formula; case; method; remark; result
SiMe3(NMe2) adsorbed on Si(111), with one F on each top Si atom; coverage 0.87 per nm², intact; r2SCAN+rVV10; "not checked against measurements; the gap nearly closes, so it's sensitive to the cell and method; an idealized termination"; adsorption energy E_ads (negative = exothermic) -0.38 eV
SiH₂I₂ adsorbed on Si-terminated IrSi(011) (axes b < a < c) precovered with 19.1 Ir per nm²; 1.57 nm² cell; RPBE//rev-vdW-DF2; "the same calculation in rev-vdW-DF2 missed its lab check on clean surfaces; it may split as it lands"; E_ads (negative if bound) -0.45 eV
CH₃OH on PF₃-precovered Ru(0001) (2.9 PF₃/nm²); 1.02 nm² cell; rev-vdW-DF2; this method missed its lab check on clean surfaces; "E_ads (negative if bound) -0.93 eV; ΔE_ads relative to the clean surface (positive = weaker adsorption) -0.17 eV"
Ti(OiPr)4 adsorbed on hydroxylated wurtzite ZnO(0001), with 5.6 bridging OH per nm²; coverage 0.69 per nm², intact; rev-vdW-DF2//r2SCAN+rVV10; "not checked against measurements; partly dissociated, with a bond stretched by over 18%; the slab has an unscreened polarization field; a bond of the surface opens"; adsorption energy E_ads (negative = exothermic) -2.19 eV
H₂O on CH₂CHCH₂-precovered Rh(111) (3.0 CH₂CHCH₂/nm²); 1.01 nm² cell; RPBE//rev-vdW-DF2; the same calculation in rev-vdW-DF2 missed its lab check on clean surfaces; E_ads (negative if bound) 0.04 eV
N2H4 adsorbed on GaN(0001), with OH on three in four of the top Ga atoms and H2O on the rest; coverage 0.95 per nm², intact; RPBE-D3//r2SCAN+rVV10; "not checked against measurements; the slab has an unscreened polarization field; the surface is metastable, as it has a lower form; at best metastable, as a reacted form is lower in r2SCAN+rVV10"; adsorption energy E_ads (negative = exothermic) -0.69 eV
SiH₂Cl₂/a-Al₂O₃, clean amorphous surface; coverage 0.90 per nm², intact; r2SCAN+rVV10; "not checked against measurements; one small patch, and a learned potential made the glass; at best metastable, as a reacted form is lower in r2SCAN+rVV10"; adsorption energy E_ads (negative = exothermic) -0.65 eV
HNMe2 adsorbed on β-Si3N4(10-10) with 4.5 NH2 and 4.5 NH per nm²; coverage 0.76 per nm², intact; r2SCAN+rVV10; not checked against measurements; adsorption energy E_ads (negative = exothermic) -0.57 eV